Crystal & Method & Valence offset (film less substrate) [eV] & Conduction offset (film less substrate) [eV] \\
\hline
SrO (100) [Fm$\bar{3}$m] deposited on Mg$_3$Nb$_6$O$_{11}$ (11$\bar{2}$0) [P$\bar{3}$m1] & r2SCAN+rVV10 with HSE06 band edges & -2.72 & 0.88 \\